Simulation summary

Q: What does GGA-PBEsol give for Ba2SH2 (P-3m1) (under an applied pressure of 3 GPa) (remark: without LO-TO splitting)?
A: The highest zone-center phonon frequency is 796 cm⁻¹.

Task: estimate the HSEsol result for Cr2Mn3Al (P4/mmm) (-1.5% biaxial strain in the (001) plane) (remark: without LO-TO splitting).
Answer: highest zone-center phonon frequency 444 cm⁻¹

Task: estimate the PBEsol+D3 result for fluorine (F) (R-3m) (under an applied pressure of 4.5 GPa) (remark: without LO-TO splitting).
Answer: highest zone-center phonon frequency 995 cm⁻¹

Task: estimate the r2SCAN meta-GGA result for Ca3Zn2Ga (P4/mmm) (+1% (100) biaxial strain) (remark: without LO-TO splitting).
Answer: highest zone-center phonon frequency 176 cm⁻¹

Task: estimate the MACE-MPA-0 (machine-learned potential) result for In2GaN2As (P3m1) (remark: without LO-TO splitting).
Answer: highest zone-center phonon frequency 535 cm⁻¹

Q: What does N12 give for ScAlN2 (P4/mmm) (+1.6% (001) biaxial strain) (remark: without LO-TO splitting)?
A: The highest zone-center phonon frequency is 640 cm⁻¹.

Task: estimate the r2SCAN meta-GGA result for BaIrBr6 (R-3m) (remark: without LO-TO splitting).
Answer: highest zone-center phonon frequency 225 cm⁻¹

Task: estimate the r2SCAN meta-GGA result for NbCo4Al (F-43m) (remark: without LO-TO splitting).
Answer: highest zone-center phonon frequency 399 cm⁻¹

Task: estimate the r2SCAN meta-GGA result for MgZn4S3Te2 (Imm2) (+1% uniaxial strain along [100]) (remark: without LO-TO splitting).
Answer: highest zone-center phonon frequency 353 cm⁻¹

Task: estimate the GGA-PBEsol result for Mg2Zn2STe3 (Pmm2) (remark: without LO-TO splitting).
Answer: highest zone-center phonon frequency 336 cm⁻¹

Task: estimate the GGA-PBEsol result for Ca2Rh3Mg (R-3m) (remark: without LO-TO splitting).
Answer: highest zone-center phonon frequency 355 cm⁻¹

Task: estimate the GGA-PBEsol result for L10 CoPt (P4/mmm) (+1% uniaxial strain along [001]) (remark: without LO-TO splitting).
Answer: highest zone-center phonon frequency 220 cm⁻¹